At the HSE06 hybrid DFT level, TiRuAl₅ in P4/mmm shows a theoretical band gap of 0.00 eV. According to MS-PBEl, Rb₃SbF₆ in R3 has a mean electron mass of 1.98 electron masses. At the PET-OMat-S (machine-learned potential) level, Ru₆PtPd in Fm-3m shows a lowest optical phonon at the zone centre (negative if imaginary) of 75.86 cm⁻¹. According to r2SCAN meta-GGA, Zr₈In₄Zn₃Ga in I4/mmm has a theoretical band gap of 0.00 eV. At the PET-OMat-S (machine-learned potential) level, In₄Co in Ibam shows a bulk modulus of 53 GPa. At the SevenNet-0 (machine-learned potential) level, LaFePdSb₂ in P4/nmm shows a shear modulus (Hill average) of 22.02 GPa, a Young's modulus (Hill average) of 59.89 GPa, an elastic constant C11 of 112.8 GPa, an elastic constant C12 of 37.44 GPa, an elastic constant C13 of 61.64 GPa and an elastic constant C33 of 94.94 GPa. At the HSE06+D3 level, As2SSe2 in R-3m (+2.4% uniaxial strain along [11-20], other dimensions held) shows a mean distance to the nearest neighbour of 2.603 Å, a shortest distance from Se to its first shell of neighbours of 2.580 Å and a longest distance from Se to its first shell of neighbours of 2.602 Å. According to DFT-LDA, NiZrGeAs in P4/nmm (remark: doubtful: the average over energy may be far from the value at the Fermi level itself, and can even change the other way) has a density of states within about 0.2 eV of the Fermi level of 0.809 states/eV per atom.